r2SCAN+SOC run on MnP-type platinum silicide, [010], [100] shear strain component = +2.25% finished: N(E) within ~0.2 eV of EF = 0.233 states/eV per atom, energy difference ΔE with respect to the unstrained lattice = 1.237 meV/atom, shear component of the stress tensor = 1.155 GPa
PBEsol run on BaTeSe2 (space group P4mm), +1% biaxial strain in the (001) plane (remark: doubtful: the k-points may have missed a band edge, or a crossing of bands) finished: N(E) within ~0.2 eV of EF = 0.046 states/eV per atom
HSE06 run on ordered Sn0.6Ge0.4 (space group Imm2), at 0.5 gigapascals finished: N(E) within ~0.2 eV of EF = 0.031 states/eV per atom
HSE12 run on AuSn2 (space group I4/mcm) finished: N(E) within ~0.2 eV of EF = 0.350 states/eV per atom
r2SCAN run on Y4NiCu3 (space group P4/mmm) finished: N(E) within ~0.2 eV of EF = 0.671 states/eV per atom
rev-vdW-DF2 run on Pd7In (space group I4/mmm), +3% uniaxial strain parallel to [100] finished: N(E) within ~0.2 eV of EF = 1.276 states/eV per atom
PBEsol run on ZrVB4 (space group Immm) finished: N(E) within ~0.2 eV of EF = 0.363 states/eV per atom, GH = 232.8 GPa, aggregate Young's modulus Y (VRH) = 539.2 GPa, direction-averaged ωp = 5.195 eV, (ρλ)_avg over directions = 10.07 10⁻¹⁶ Ω m², ν (Hill average) = 0.158
vdW-DF-cx run on SnSiC (space group Imm2), with the lattice vectors of GeSiC finished: N(E) within ~0.2 eV of EF = 0.173 states/eV per atom
HSE12+SOC run on Ti3NbC4 (space group R-3m) finished: N(E) within ~0.2 eV of EF = 0.176 states/eV per atom
rSCAN run on Ti2TaSi6 (space group C222) finished: N(E) within ~0.2 eV of EF = 0.280 states/eV per atom
LDA run on B2 TiRu (space group Pm-3m), -1.5% uniaxial strain parallel to [111] finished: N(E) within ~0.2 eV of EF = 0.263 states/eV per atom, average electron speed at the Fermi level = 7.499 10⁵ m/s, energy difference ΔE with respect to the unstrained lattice = 2.625 meV/atom, uniaxial stress σ (positive in tension) = -3.877 GPa
PBEsol run on SrCuPtGa2 (space group I-4m2) finished: N(E) within ~0.2 eV of EF = 0.513 states/eV per atom, GH = 14.94 GPa, aggregate Young's modulus Y (VRH) = 42.05 GPa, C11 = 117.1 GPa, C12 = 30.94 GPa, C13 = 72.87 GPa
HISS run on BaPtAu4 (space group Cmmm) finished: N(E) within ~0.2 eV of EF = 0.248 states/eV per atom
vdW-DF2 run on Ga3B2Bi5 (space group I-4m2) finished: N(E) within ~0.2 eV of EF = 0.225 states/eV per atom
SCAN run on distrontium cuprate (space group Immm) finished: N(E) within ~0.2 eV of EF = 0.116 states/eV per atom
HSE06 run on Hf4ZrRh (space group P4/mmm) finished: N(E) within ~0.2 eV of EF = 0.725 states/eV per atom
LDA run on ScPt2Al3 (space group P6/mmm), with the lattice vectors of YPt2Al3 finished: N(E) within ~0.2 eV of EF = 0.454 states/eV per atom
HSE06 run on ordered Hf0.5Zr0.5TaGe (space group I4mm), -1% uniaxial strain parallel to [110] finished: N(E) within ~0.2 eV of EF = 0.326 states/eV per atom, energy difference ΔE with respect to the unstrained lattice = 2.001 meV/atom, uniaxial stress σ (positive in tension) = -3.490 GPa
vdW-DF-cx run on BaCd3Te4 (space group P4/mmm) finished: N(E) within ~0.2 eV of EF = 0.478 states/eV per atom
AM05 run on Ga2Al2N3Sb (space group Cmm2) finished: N(E) within ~0.2 eV of EF = 0.322 states/eV per atom
LDA run on ordered CdSn0.5Si0.5Bi2 (space group I-4) finished: N(E) within ~0.2 eV of EF = 0.102 states/eV per atom
AM05 run on MAX-phase Ta2GaC, (0001) in-plane biaxial strain of +2.4%, no out-of-plane cell relaxation finished: N(E) within ~0.2 eV of EF = 0.409 states/eV per atom, energy difference ΔE with respect to the unstrained lattice = 21.59 meV/atom, mean in-plane stress (negative in compression) = 9.974 GPa
PBEsol run on MoPd2 (space group Immm) finished: N(E) within ~0.2 eV of EF = 0.677 states/eV per atom, average electron speed at the Fermi level = 4.614 10⁵ m/s, GH = 114.3 GPa, aggregate Young's modulus Y (VRH) = 298.0 GPa, ν (Hill average) = 0.303, longitudinal wave velocity of the polycrystalline aggregate = 5.866 km/s
HSE06 run on Sc4AsSb2Bi (space group P2/m), (001) in-plane biaxial strain of -3.6%, no out-of-plane cell relaxation finished: N(E) within ~0.2 eV of EF = 0.110 states/eV per atom, energy difference ΔE with respect to the unstrained lattice = 36.20 meV/atom, mean in-plane stress (negative in compression) = -7.088 GPa
r2SCAN run on ruthenium monophosphide (space group Cmcm) finished: N(E) within ~0.2 eV of EF = 0.480 states/eV per atom, average electron speed at the Fermi level = 5.683 10⁵ m/s, direction-averaged ωp = 5.589 eV, (ρλ)_avg over directions = 10.32 10⁻¹⁶ Ω m²
PBEsol run on YIrAl2 (space group Cmcm) finished: N(E) within ~0.2 eV of EF = 0.635 states/eV per atom, GH = 45.74 GPa, aggregate Young's modulus Y (VRH) = 119.7 GPa, ν (Hill average) = 0.309, longitudinal wave velocity of the polycrystalline aggregate = 4.698 km/s, transverse elastic wave velocity in the polycrystal = 2.472 km/s
r2SCAN run on TaZn7 (space group Fm-3m) finished: N(E) within ~0.2 eV of EF = 0.251 states/eV per atom
r2SCAN run on Nb (space group Fddd), at 6 GPa finished: N(E) within ~0.2 eV of EF = 1.034 states/eV per atom, average electron speed at the Fermi level = 5.946 10⁵ m/s
r2SCAN+D3(BJ) run on AuPt2Zn (space group I-4m2), -3% (001) biaxial strain finished: N(E) within ~0.2 eV of EF = 0.637 states/eV per atom, average electron speed at the Fermi level = 4.386 10⁵ m/s, energy difference ΔE with respect to the unstrained lattice = 14.14 meV/atom, mean in-plane stress (negative in compression) = -5.121 GPa
LDA (VWN) run on Sc6Ga2N (space group Fm-3m), +1% (001) biaxial strain finished: N(E) within ~0.2 eV of EF = 0.864 states/eV per atom
PBEsol run on NbRu2Ge (space group Fm-3m) finished: N(E) within ~0.2 eV of EF = 1.429 states/eV per atom, average electron speed at the Fermi level = 1.917 10⁵ m/s, direction-averaged ωp = 3.715 eV, (ρλ)_avg over directions = 9.737 10⁻¹⁶ Ω m²
PBEsol run on CaFeF6 (space group R-3) (remark: doubtful: the average over energy may be far from the value at the Fermi level itself, and can even change the other way) finished: N(E) within ~0.2 eV of EF = 0.632 states/eV per atom